Simulation summary

DFT (LDA) predicts that InBP₂ [P4̄m2] (+3% equibiaxial strain in (001), other strain components zero) has a theoretical energy band gap of 0.31 eV.

DFT-PBE gives the cobalt nickel boride CoNiB [Ima2] (-1.5% equibiaxial strain in (001), other strain components zero) a theoretical energy band gap of 0.00 eV.

AM05+U gives the lithium zirconium molybdenum oxide Li₂ZrMoO₆ [R3] ([112̄0]–[0001] shear strain: +4.5%) a theoretical energy band gap of 2.85 eV.

DFT-PBEsol gives ScYAl2N4 [P-42m] a theoretical energy band gap of 1.71 eV.